Simulation summary

Within r²SCAN-D4//ωB97X-D3(BJ), the gas-phase dissociation PH2(SH) → PH(SH) + H (remark: not checked against measurements) is found to have a bond dissociation energy at 0 K of 3.03 eV.
Within CCSD(T)//ωB97X-D3(BJ), the gas-phase dissociation SiMe2Cl2 → SiMe2Cl + Cl (remark: not checked against measurements) is found to have a bond dissociation energy at 0 K of 4.93 eV.